Calculated properties

Crystal; Symmetry; Case; Functional; Remark; Result; experiment
Ag₂SiSe₃; Cmc2₁, No. 36; -; PET-OMat-S (machine-learned potential); -; "Voigt–Reuss–Hill shear modulus 13.77 GPa; polycrystalline Young's modulus (Hill) 37.46 GPa; maximum zone-centre phonon frequency ω_max of the modelled cell 427.3 cm^-1; Voigt-Reuss-Hill Poisson ratio ν_VRH 0.360; longitudinal sound speed in the polycrystalline material 3.474 km/s; aggregate shear-wave velocity VS 1.624 km/s"; -
Sr₂CaSb₂; Cmc2₁, No. 36; -; PET-OMat-S (machine-learned potential); -; "Voigt–Reuss–Hill shear modulus 16.30 GPa; polycrystalline Young's modulus (Hill) 40.73 GPa; Voigt-Reuss-Hill Poisson ratio ν_VRH 0.250; longitudinal sound speed in the polycrystalline material 3.494 km/s; aggregate shear-wave velocity VS 2.018 km/s; ΘD (elastic) 198.2 K"; -
Al₆NP₄As; P3m1, No. 156; -; GFN1-xTB (tight binding); -; "Voigt–Reuss–Hill shear modulus 33.41 GPa; polycrystalline Young's modulus (Hill) 86.59 GPa; second-order elastic constant C11 123.8 GPa; second-order elastic constant C12 50.80 GPa; second-order elastic constant C13 38.10 GPa; second-order elastic constant C33 134.9 GPa"; -
IrPtCuAl; F-43m, No. 216; -; MACE-MPA-0 (machine-learned potential); -; "Voigt–Reuss–Hill shear modulus 56.61 GPa; polycrystalline Young's modulus (Hill) 156.6 GPa; second-order elastic constant C11 250.2 GPa; second-order elastic constant C12 209.6 GPa; second-order elastic constant C44 109.0 GPa; Voigt-Reuss-Hill Poisson ratio ν_VRH 0.383"; -
MgBeGe₂As₂P₂; C2, No. 5; -; PET-OMAD-S (machine-learned potential); -; "Voigt–Reuss–Hill shear modulus 34.84 GPa; polycrystalline Young's modulus (Hill) 89.39 GPa; maximum zone-centre phonon frequency ω_max of the modelled cell 511.8 cm^-1; energy of mixing ΔE_mix (reference states: MgBeGe₂P₄ and MgBeGe₂As₄, both in space group I-4) 3.8 meV per atom; Voigt-Reuss-Hill Poisson ratio ν_VRH 0.283; longitudinal sound speed in the polycrystalline material 5.423 km/s"; -
Zr₂WAu; Fm-3m, No. 225; -; EAM (force field); -; "Voigt–Reuss–Hill shear modulus 25.95 GPa; polycrystalline Young's modulus (Hill) 73.76 GPa; second-order elastic constant C11 159.7 GPa; second-order elastic constant C12 154.0 GPa; second-order elastic constant C44 73.45 GPa; Voigt-Reuss-Hill Poisson ratio ν_VRH 0.421"; -
Cs₂NiPdCoS₄; C2/m, No. 12; -; MACE-MPA-0 (machine-learned potential); doubtful: it relaxed to a cell whose proportions differ from the given one's by over 8%; "Voigt–Reuss–Hill shear modulus 8.47 GPa; polycrystalline Young's modulus (Hill) 21.91 GPa; maximum zone-centre phonon frequency ω_max of the modelled cell 344.8 cm^-1; energy of mixing ΔE_mix (reference states: Cs₂Pd₂CoS₄ and Cs₂Ni₂CoS₄, both in space group Fmmm) -2.498 meV per atom; Voigt-Reuss-Hill Poisson ratio ν_VRH 0.293; longitudinal sound speed in the polycrystalline material 2.636 km/s"; -
Cs₂TeCl₄I₂; I4/m, No. 87; -; SevenNet-0+D3(BJ) (machine-learned potential); doubtful: it relaxed to a cell whose proportions differ from the given one's by over 8%; "Voigt–Reuss–Hill shear modulus 1.43 GPa; polycrystalline Young's modulus (Hill) 4.12 GPa; second-order elastic constant C11 12.76 GPa; second-order elastic constant C12 10.07 GPa; second-order elastic constant C13 9.88 GPa; second-order elastic constant C33 16.93 GPa"; -
Sn5Ge4Si3; P3m1; -; PET-OMat-S (machine-learned potential); -; "Voigt–Reuss–Hill shear modulus 28.08 GPa; polycrystalline Young's modulus (Hill) 70.55 GPa; second-order elastic constant C11 84.73 GPa; second-order elastic constant C12 28.85 GPa; second-order elastic constant C13 25.89 GPa; second-order elastic constant C33 105.2 GPa"; -
B2NP; I-42d; -; SevenNet-l3i5 (machine-learned potential); -; "Voigt–Reuss–Hill shear modulus 141.3 GPa; polycrystalline Young's modulus (Hill) 348.4 GPa; second-order elastic constant C11 347.2 GPa; second-order elastic constant C12 168.2 GPa; second-order elastic constant C13 135.7 GPa; second-order elastic constant C33 379.9 GPa"; -
Ba₃BSbO₃; P6₃/mmc, No. 194; -; DFT-PBEsol; -; "Voigt–Reuss–Hill shear modulus 28.09 GPa; polycrystalline Young's modulus (Hill) 70.68 GPa; second-order elastic constant C11 102.7 GPa; second-order elastic constant C12 37.83 GPa; second-order elastic constant C13 26.73 GPa"; -
Hg₄SSe₃; Pm, No. 6; -; Stillinger-Weber (force field); -; "Voigt–Reuss–Hill shear modulus 20.02 GPa; polycrystalline Young's modulus (Hill) 53.60 GPa; maximum zone-centre phonon frequency ω_max of the modelled cell 331.9 cm^-1; Voigt-Reuss-Hill Poisson ratio ν_VRH 0.339; longitudinal sound speed in the polycrystalline material 3.177 km/s; aggregate shear-wave velocity VS 1.569 km/s"; -
HgZn₇S₆Se₂; P3m1, No. 156; -; Stillinger-Weber (force field); -; "Voigt–Reuss–Hill shear modulus 28.84 GPa; polycrystalline Young's modulus (Hill) 77.49 GPa; second-order elastic constant C11 119.2 GPa; second-order elastic constant C12 61.78 GPa; second-order elastic constant C13 61.62 GPa; second-order elastic constant C33 135.3 GPa"; -
zinc-blende SiGe; F-43m; at 3 GPa; PET-OMAD-S (machine-learned potential); -; "Voigt–Reuss–Hill shear modulus 46.62 GPa; polycrystalline Young's modulus (Hill) 119.3 GPa; second-order elastic constant C11 133.6 GPa; second-order elastic constant C12 68.33 GPa; second-order elastic constant C44 59.22 GPa; Voigt-Reuss-Hill Poisson ratio ν_VRH 0.279"; -
In₃Ga₂N₅; I-4m2, No. 119; -; DFT-PBEsol; -; "Voigt–Reuss–Hill shear modulus 68.11 GPa; polycrystalline Young's modulus (Hill) 178.0 GPa; second-order elastic constant C11 267.2 GPa; second-order elastic constant C12 62.26 GPa; second-order elastic constant C13 127.5 GPa; second-order elastic constant C33 209.8 GPa"; -
LiSr₂CuO₄; P4/mmm, No. 123; -; PET-OMat-S+D3(BJ) (machine-learned potential); -; "Voigt–Reuss–Hill shear modulus 59.12 GPa; polycrystalline Young's modulus (Hill) 148.0 GPa; second-order elastic constant C11 234.4 GPa; second-order elastic constant C12 49.80 GPa; second-order elastic constant C13 36.77 GPa; second-order elastic constant C33 186.8 GPa"; -
MgHg2S3; Immm; -; PET-OMAD-S (machine-learned potential); -; "Voigt–Reuss–Hill shear modulus 21.85 GPa; polycrystalline Young's modulus (Hill) 59.55 GPa; Voigt-Reuss-Hill Poisson ratio ν_VRH 0.363; longitudinal sound speed in the polycrystalline material 3.696 km/s; aggregate shear-wave velocity VS 1.716 km/s; ΘD (elastic) 213.9 K"; -
InP; P42/mnm; -; PET-OMAD-S (machine-learned potential); -; "Voigt–Reuss–Hill shear modulus 20.98 GPa; polycrystalline Young's modulus (Hill) 56.32 GPa; energy relative to zinc blende 70.32 meV per atom; Voigt-Reuss-Hill Poisson ratio ν_VRH 0.342; empirical Vickers hardness estimate 3.168 GPa; longitudinal sound speed in the polycrystalline material 4.404 km/s"; "InP (F-43m): shear modulus 34 GPa, Young's modulus 86 GPa; InP (zincblende, F-43m): Poisson's ratio 0.369 (300 K, stress and strain within {111} plane; derived from measured elastic constants, ultrasonic wave velocity), Knoop hardness 535 kgf/mm² (300 K), longitudinal speed of sound 5.13 km/s (300 K)"
Ta2NiAl3; R-3m; -; PET-OMat-S (machine-learned potential); -; "Voigt–Reuss–Hill shear modulus 114.2 GPa; polycrystalline Young's modulus (Hill) 279.2 GPa; second-order elastic constant C11 308.0 GPa; second-order elastic constant C12 72.61 GPa; second-order elastic constant C13 103.3 GPa; second-order elastic constant C33 338.0 GPa"; -
BaSrZn₂SiAl; P3m1, No. 156; -; DFT-PBEsol; -; "Voigt–Reuss–Hill shear modulus 21.54 GPa; polycrystalline Young's modulus (Hill) 55.56 GPa; second-order elastic constant C11 77.06 GPa; second-order elastic constant C12 40.68 GPa; second-order elastic constant C13 27.52 GPa; second-order elastic constant C33 58.37 GPa"; -
Sr₂Ca₂Ru₄Si₃Ge; I4mm, No. 107; -; PET-OMAD-S (machine-learned potential); -; "Voigt–Reuss–Hill shear modulus 38.18 GPa; polycrystalline Young's modulus (Hill) 92.81 GPa; maximum zone-centre phonon frequency ω_max of the modelled cell 377.2 cm^-1; energy of mixing ΔE_mix (reference states: SrCaRu₂Ge₂ and SrCaRu₂Si₂, both in space group P4mm) -4.256 meV per atom; Voigt-Reuss-Hill Poisson ratio ν_VRH 0.215; longitudinal sound speed in the polycrystalline material 4.404 km/s"; -
LiBa₂CuBi₂; P-6m2, No. 187; -; PET-MAD-S 1.6+D3(BJ) (machine-learned potential); -; "Voigt–Reuss–Hill shear modulus 21.88 GPa; polycrystalline Young's modulus (Hill) 53.90 GPa; second-order elastic constant C11 71.26 GPa; second-order elastic constant C12 15.10 GPa; second-order elastic constant C13 23.67 GPa; second-order elastic constant C33 40.58 GPa"; -
MgIn₂Te₄; I4/m, No. 87; -; PET-OMAD-S (machine-learned potential); -; "Voigt–Reuss–Hill shear modulus 9.28 GPa; polycrystalline Young's modulus (Hill) 23.43 GPa; second-order elastic constant C11 23.42 GPa; second-order elastic constant C12 8.29 GPa; second-order elastic constant C13 10.45 GPa; second-order elastic constant C33 53.04 GPa"; -
ScZr₃C; Pm-3m, No. 221; -; MACE-MPA-0 (machine-learned potential); -; "Voigt–Reuss–Hill shear modulus 53.66 GPa; polycrystalline Young's modulus (Hill) 138.3 GPa; second-order elastic constant C11 166.6 GPa; second-order elastic constant C12 80.04 GPa; second-order elastic constant C44 61.97 GPa; Voigt-Reuss-Hill Poisson ratio ν_VRH 0.288"; -
Sc₆Bi₂SbS₃; C2/m, No. 12; -; PET-MAD-S 1.6 (machine-learned potential); -; "Voigt–Reuss–Hill shear modulus 48.31 GPa; polycrystalline Young's modulus (Hill) 119.7 GPa; maximum zone-centre phonon frequency ω_max of the modelled cell 285.9 cm^-1; energy of mixing ΔE_mix (reference states: Sc₂BiS and Sc₂SbS, both in space group R-3m) 8.911 meV per atom; Voigt-Reuss-Hill Poisson ratio ν_VRH 0.239; longitudinal sound speed in the polycrystalline material 4.919 km/s"; -
Be₂Zn₂Te₃Se; C2, No. 5; -; PET-MAD-S 1.6 (machine-learned potential); -; "Voigt–Reuss–Hill shear modulus 33.71 GPa; polycrystalline Young's modulus (Hill) 83.74 GPa; maximum zone-centre phonon frequency ω_max of the modelled cell 472.1 cm^-1; energy of mixing ΔE_mix (reference states: BeZnTe₂ and BeZnSe₂, both in space group I-42d) 15.11 meV per atom; Voigt-Reuss-Hill Poisson ratio ν_VRH 0.242; longitudinal sound speed in the polycrystalline material 4.325 km/s"; -
AuSn₂Sb; R-3m, No. 166; -; PET-OMAD-S (machine-learned potential); -; "Voigt–Reuss–Hill shear modulus 21.09 GPa; polycrystalline Young's modulus (Hill) 57.19 GPa; second-order elastic constant C11 95.38 GPa; second-order elastic constant C12 43.78 GPa; second-order elastic constant C13 58.62 GPa; second-order elastic constant C33 83.03 GPa"; -
WHfTiO₆; P1, No. 1; -; DFT-PBEsol; -; "Voigt–Reuss–Hill shear modulus 7.39 GPa; polycrystalline Young's modulus (Hill) 20.67 GPa; maximum zone-centre phonon frequency ω_max of the modelled cell 974.4 cm^-1; energy of mixing ΔE_mix (reference states: WTi₂O₆ and WHf₂O₆, both in space group C2) 10.65 meV per atom; Voigt-Reuss-Hill Poisson ratio ν_VRH 0.398; longitudinal sound speed in the polycrystalline material 3.136 km/s"; -
KGeSb; P63mc; -; DFT-PBEsol; -; "Voigt–Reuss–Hill shear modulus 17.55 GPa; polycrystalline Young's modulus (Hill) 43.57 GPa; second-order elastic constant C11 59.52 GPa; second-order elastic constant C12 18.78 GPa; second-order elastic constant C13 14.29 GPa"; -
Ti₂Pt₂S₇Te; Cm, No. 8; -; DFT-PBEsol; -; "Voigt–Reuss–Hill shear modulus 26.78 GPa; polycrystalline Young's modulus (Hill) 68.10 GPa; maximum zone-centre phonon frequency ω_max of the modelled cell 420.5 cm^-1; Voigt-Reuss-Hill Poisson ratio ν_VRH 0.271; longitudinal sound speed in the polycrystalline material 3.771 km/s; aggregate shear-wave velocity VS 2.112 km/s"; -
SrCaPt₂Cd; Imm2, No. 44; -; PET-MAD-S 1.6 (machine-learned potential); -; "Voigt–Reuss–Hill shear modulus 28.19 GPa; polycrystalline Young's modulus (Hill) 74.54 GPa; Voigt-Reuss-Hill Poisson ratio ν_VRH 0.322; longitudinal sound speed in the polycrystalline material 3.484 km/s; aggregate shear-wave velocity VS 1.784 km/s; ΘD (elastic) 207.3 K"; -
In₂Al₂PSb₃; R3m, No. 160; -; MACE-MPA-0 (machine-learned potential); -; "Voigt–Reuss–Hill shear modulus 20.99 GPa; polycrystalline Young's modulus (Hill) 55.08 GPa; second-order elastic constant C11 82.06 GPa; second-order elastic constant C12 34.57 GPa; second-order elastic constant C13 29.85 GPa; second-order elastic constant C33 86.81 GPa"; -